spinel MgSc2Se4 was studied in PBEsol, with the gap widened to HSE06's, where its optical dielectric constant ε∞ with the gap opened to match HSE06 equals 6.4 and its static dielectric constant ε0 with a scissor correction to the HSE06 gap equals 16.4.

Within PBEsol, with the gap widened to HSE06's, α-LiAlO2 [R-3m] is found to have an optical dielectric constant ε∞ with the gap opened to match HSE06 of 2.8 and a static dielectric constant ε0 with a scissor correction to the HSE06 gap of 10.9.

zinc-blende MgSe [F-43m] was studied in PBEsol, with the gap widened to HSE06's, where its optical dielectric constant ε∞ with the gap opened to match HSE06 equals 4.2 and its static dielectric constant ε0 with a scissor correction to the HSE06 gap equals 6.8.

lithium tungsten sulfide (Li2WS4) [P-42m, no. 111] was studied in PBEsol, with the gap widened to HSE06's, where its optical dielectric constant ε∞ with the gap opened to match HSE06 equals 3.2 and its static dielectric constant ε0 with a scissor correction to the HSE06 gap equals 4.0.

GaSiO3 [P-31m, no. 162] was studied in PBEsol, with the gap widened to HSE06's, where its optical dielectric constant ε∞ with the gap opened to match HSE06 equals 3.2 and its static dielectric constant ε0 with a scissor correction to the HSE06 gap equals 8.2.

mercury cadmium sulfide (HgCd2S3) [Cc, no. 9] was studied in PBEsol, with the gap widened to HSE06's, where its optical dielectric constant ε∞ with the gap opened to match HSE06 equals 6.2 and its static dielectric constant ε0 with a scissor correction to the HSE06 gap equals 11.8.

Within PBEsol, with the gap widened to HSE06's, magnesium aluminum selenide (Mg2Al2Se5) [P-3m1, no. 164] is found to have an optical dielectric constant ε∞ with the gap opened to match HSE06 of 5.6 and a static dielectric constant ε0 with a scissor correction to the HSE06 gap of 10.2.

Within PBEsol, with the gap widened to HSE06's, chalcopyrite CuAlS2 is found to have an optical dielectric constant ε∞ with the gap opened to match HSE06 of 5.6 and a static dielectric constant ε0 with a scissor correction to the HSE06 gap of 7.5.